First-principles data

Q: What does PET-OMat-S+D3(BJ) (machine-learned potential) give for a free-standing 2D crystal of CaI2 (R-3m) (1 ML)?
A: The cleavage energy Ecl is 0.18 J/m².

Q: What does DFT-PBEsol give for a Zr atom occupying a Nb lattice site (ZrNb) in NbFeNi2 (I4/mmm) (substituted fraction x = 1/9)?
A: The electronic DOS in a window of about ±0.4 eV centered on the Fermi energy is 0.800 states/eV per atom, the spin polarisation in the vicinity of the Fermi level is -48.12 %, the net spin magnetic moment per cell is 16.27 μB and the largest single-site spin moment (m_max) is 1.798 μB.

Task: estimate the DFT (r2SCAN) result for the Na3Ba3As2Bi (10-10) surface (P-62m) (thickness t = 21.2 Å).
Answer: computed band gap 0.74 eV

Task: estimate the DFT (r2SCAN) result for a neutral vanadium monovacancy (v_V) (14-fold site) in V6Ni7 (R-3m) (52-atom cell, Ni-rich growth conditions) (remark: doubtful).
Answer: formation energy 2.08 eV

Q: What does optB88-vdW give for a neutral Te monovacancy (VTe) in TiPd9Te2 (P4/mmm) (24-atom simulation cell)?
A: The electronic DOS in a window of about ±0.4 eV centered on the Fermi energy is 0.836 states/eV per atom.

Q: What does MS0 give for the Sc2AlN3 (1 0 0) surface (P2_1/m) (thickness t = 16.0 Å) (remark: doubtful: it includes the strain energy of another functional's geometry)?
A: The surface energy σ is 3.86 J/m².

Task: estimate the hybrid DFT (HSE06) result for a Hf atom occupying a Ta lattice site (HfTa) in Ti2TaSb (P4_2/mmc) (substituted fraction x = 1/8).
Answer: electronic DOS in a window of about ±0.4 eV centered on the Fermi energy 1.006 states/eV per atom

Task: estimate the DFT-PBEsol result for Y7In2Se3 (C2/m).
Answer: average volume per atom 26.2 Å³/atom

Q: What does hybrid DFT (HSE06) give for the NaRuBi2O6 (0 0 1) surface (P2_1/c) (thickness t = 8.0 Å) (remark: not the ground state)?
A: The computed band gap is 1.85 eV.

Q: What does HISS give for the K3VO4 (1 0 0) surface (I-42m) (thickness t = 8.3 Å)?
A: The computed band gap is 4.67 eV.

Task: estimate the hybrid DFT (HSE06) result for a neutral Mo monovacancy (VMo) in Ta4NbMoC3 (P3m1) (36-atom simulation cell).
Answer: electronic DOS in a window of about ±0.4 eV centered on the Fermi energy 0.261 states/eV per atom

Task: estimate the DFT-PBEsol result for the ordered In0.6Al0.4P (0 1 0) surface (C2/m) (thickness t = 7.5 Å).
Answer: electronic DOS in a window of about ±0.2 eV centered on the Fermi energy 0.296 states/eV per atom

Task: estimate the vdW-DF3-opt1 result for a P atom occupying a Si lattice site (PSi) (site 10 of 11) in ordered Sn1.5Si5.5C (P3m1) (2.27% P substitution) (remark: doubtful: the cells may differ in a second way, such as a distortion that only some of them made, so their differences needn't come from the stated change).
Answer: electronic DOS in a window of about ±0.4 eV centered on the Fermi energy 0.157 states/eV per atom

Task: estimate the r²SCAN+SOC result for HfTiAs (I4/mmm).
Answer: average volume per atom 17.2 Å³/atom

Q: What does mBEEF give for a sheet of Ta2WMo2S10?
A: The E_vac − EF is 6.18 eV.

Task: estimate the r²SCAN+D3(BJ) result for Zr4N4At3I (Fmm2).
Answer: effective mass of electrons 0.43 m_e